Formula; Symmetry; Functional; Result
Ba3MgBi2; I4/mmm; DFT-PBE; formation enthalpy -0.67 eV atom⁻¹
Y2OsIr3B4; C2; DFT-r2SCAN; cell volume per atom 14.6 Å^3/atom
MgRhIrH6; I4mm; DFT-PBEsol; net magnetization 0.00 μ_B/atom
Li5Ni2Fe2O10; C2; r2SCAN+U; formation enthalpy -1.59 eV atom⁻¹